Calculations on the (10-14) surface of Y2SiTe (space group R-3m) with the study of adsorption in HSE06+D4 (starting from r²SCAN+rVV10's structures) yield a S adsorption energy (HSE06+D4) of -2.11 eV. Calculations on the (10-11) face of Ca<sub>2</sub>Ag<sub>12</sub>Al<sub>5</sub> (space group R-3m) with the study of adsorption in HSE06+D4 (starting from r²SCAN's structures) yield a S adsorption energy (HSE06+D4) of -2.48 eV.